Simulation summary

Ca2AlNbO6 (P21/c) was studied in HSE, where its E_form equals -3.10 eV/atom.
Within HSE, LiInP (P-3m1) is found to have an E_form of -0.52 eV/atom.
Within r2SCAN+rVV10, HfGeCl6 (R-3) is found to have an E_form of -1.68 eV/atom.
In the lab, MgWO4 (P2/c) shows a formation enthalpy of -1516 kJ/mol (298 K). wolframite-type MgWO4 (P2/c) was studied in r2SCANh, where its E_form equals -2.64 eV/atom.
Within r²SCAN, Ta8InSn (R-3m) is found to have an E_form of 0.07 eV/atom.
Within r²SCAN, NaAg5Si3O9 (P212121) is found to have an E_form of -1.71 eV/atom.
CuBS2 (I-42d) was studied in r²SCAN, where its E_form equals -0.45 eV/atom.
TaWReBe (F-43m) was studied in r²SCAN, where its E_form equals 0.27 eV/atom.
Sc2TaB6 (P6/mmm) was studied in r²SCAN, where its E_form equals -0.93 eV/atom.
MnNiAs (F-43m) was studied in r²SCAN, where its E_form equals -0.41 eV/atom.
TiTa3CoOs3Sb4 (R3m) was studied in r²SCAN, where its E_form equals -0.39 eV/atom.
Within GGA-PBEsol, CoScTe (F-43m) is found to have an E_form of -0.86 eV/atom.